With DFT-PBEsol, we obtain for randomly distributed Si_Ta substitutional defects in TaN (No. 187) (Ta-site fraction 6%, overall site fraction 2.9/100) a root-mean-square displacement of the atoms from their lattice sites of 0.07 Å and a largest principal strain against the perfect crystal at equal volume (in any cell, uncertain by up to 2 points) of 0.5 %.